DFT results

r2SCAN+rVV10 predicts that C14H22Cl4N2NiO10 (space group P-1) has a n(N 2p) per atom summed over filled states of 2.8, an occupied N 2p band centre relative to the VBM of -4.93 eV, a n(H 1s) per atom summed over filled states of 0.5, an occupied H 1s band centre relative to the VBM of -6.15 eV, a n(Ni 3d) per atom summed over filled states of 8.2 and an occupied Ni 3d band centre relative to the VBM of -1.12 eV.

r2SCAN+rVV10 predicts that LaYRu (space group I4mm) has a n(La 5d) per atom summed over filled states of 2.3, a band center ε_5d − E_F of occupied La states of -1.78 eV, a n(La 4f) per atom summed over filled states of 0.2, a band center ε_4f − E_F of occupied La states of -1.51 eV, a n(Y 4d) per atom summed over filled states of 1.9 and a band center ε_4d − E_F of occupied Y states of -1.78 eV.

r²SCAN predicts that Fe4AlGe (space group C2/m) has a n(Ge 4p) per atom summed over filled states of 3.2 and a band center ε_4p − E_F of occupied Ge states of -4.84 eV.

r²SCAN gives PdPt2B (space group Cmcm) a n(Pd 4d) per atom summed over filled states of 9.3, a band center ε_4d − E_F of occupied Pd states of -2.77 eV, a n(Pt 5d) per atom summed over filled states of 8.9, a band center ε_5d − E_F of occupied Pt states of -3.79 eV, a n(B 2p) per atom summed over filled states of 2.4 and a band center ε_2p − E_F of occupied B states of -5.64 eV.

r²SCAN predicts that V4Ni2N (space group Fd-3m) has a n(V 3d) per atom summed over filled states of 3.9, a band center ε_3d − E_F of occupied V states of -2.13 eV, a n(Ni 3d) per atom summed over filled states of 8.8, a band center ε_3d − E_F of occupied Ni states of -2.65 eV, a n(N 2p) per atom summed over filled states of 4.1 and a band center ε_2p − E_F of occupied N states of -6.09 eV.

r²SCAN gives Ni2Zn (space group C2/m) a n(Ni 3d) per atom summed over filled states of 9.0, a band center ε_3d − E_F of occupied Ni states of -1.79 eV, a n(Zn 3d) per atom summed over filled states of 10 and a band center ε_3d − E_F of occupied Zn states of -7.31 eV.

r²SCAN gives Li2Sc2PdPtAl2 (space group P-4m2) a n(Sc 3d) per atom summed over filled states of 1.8, a band center ε_3d − E_F of occupied Sc states of -1.92 eV, a n(Pd 4d) per atom summed over filled states of 9.3, a band center ε_4d − E_F of occupied Pd states of -3.54 eV, a n(Pt 5d) per atom summed over filled states of 9.0 and a band center ε_5d − E_F of occupied Pt states of -3.73 eV.

r2SCAN+rVV10 gives CaSnSb (space group Cmcm) a n(Sb 5p) per atom summed over filled states of 3.9 and a band center ε_5p − E_F of occupied Sb states of -2.67 eV.